Calculated properties

Formula & System & Theory & Remark & O K-edge absorption onset at a cross section of 0.25 Mb [eV] & O K-edge XAS centroid (528–548 eV) [eV] & Location of the 1st of 2 maxima in the O K-edge absorption cross-section [eV] & Energy position of oxygen K-edge XANES peak 2 of 2 [eV] \\
\hline
reduced-density amorphous InGaZnO$_4$ (ρ = 5.53 g cm⁻³) & O atom (neighbours Ga at 1.80 Å (which has 3 O), Zn at 2.20 Å (5 O), In at 2.22 Å (5 O), In at 2.40 Å (6 O); 2.51 Å from the defect) at an O vacancy (charge +2; the missing O was bonded to 2 In, 1 Ga and 1 Zn; nearest metals Ga at 2.2 Å, In at 2.3 Å, In at 2.6 Å, Zn at 3.7 Å and Zn at 3.7 Å), 1 eV broadening, energy scale calibrated to ZnO's measured peak & r²SCAN with a full core hole & such values missed their lab check; a learned potential made the glass; includes a lasting rearrangement of the glass & 531.13 & 537.96 & 532.8 & 538.0 \\